AlGa3Te2SeS, 2D sheet / revPBE+D3 (remark: doubtful: it includes the strain energy of another functional's geometry) / mixing energy relative to isostructural Al4Te2SeS and Ga4Te2SeS sheets -22.83 meV per atom